First-principles data

ZnErAsO [P4/nmm] was studied in r²SCAN, where its incompressibility equals 87 GPa.